gaseous [Mg(NHtBu)2]2 | PBE0-D3(BJ) | closest Mg-N separation between the central atom and its ligands: 1.916 angstrom | maximum Mg-N distance between the central atom and its ligands: 2.070 angstrom | IAO partial charge of the central Mg atom: 1.55 e | net Bader charge on the Mg center: 1.69 e | distance between the two central atoms: 2.877 angstrom
gaseous [Mg(NCO)2]2 | PBE0-D3(BJ) | closest Mg-N separation between the central atom and its ligands: 1.871 angstrom | maximum Mg-N distance between the central atom and its ligands: 2.037 angstrom | IAO partial charge of the central Mg atom: 1.66 e | net Bader charge on the Mg center: 1.75 e | distance between the two central atoms: 2.952 angstrom